First-principles data

formula & symmetry & case & method & result \\
\hline
CsLaMnCl$_6$ & P312 & In substituting for Mn (In$_{Mn}$), 1 in every 6 substituted & hybrid DFT (HSE06) & computed largest energy gap near the Fermi level 2.071 eV; computed energy gap between occupied and unoccupied states 1.128 eV; net spin magnetisation per cell 26 μB; highest spin moment of any atom 4.632 μB \\
Na2BSO4F3 & P-1 & - & hybrid DFT (HSE06) & computed largest energy gap near the Fermi level 7.813 eV; computed energy gap between occupied and unoccupied states 7.813 eV \\
Sb$_6$S$_4$Te$_5$ & - & neutral vacancy on the Sb sublattice (V$_{Sb}$) (site 5 of 6) in a sheet, supercell size: 30 atoms & hybrid DFT (HSE06) & computed largest energy gap near the Fermi level 0.735 eV; computed energy gap between occupied and unoccupied states 0.000 eV \\
HgGa$_2$S$_2$Se$_2$ & P1 & Cd substituting for Hg (Cd$_{Hg}$), 1 in every 5 substituted & r2SCAN+D3(BJ) & computed largest energy gap near the Fermi level 1.754 eV; computed energy gap between occupied and unoccupied states 1.754 eV \\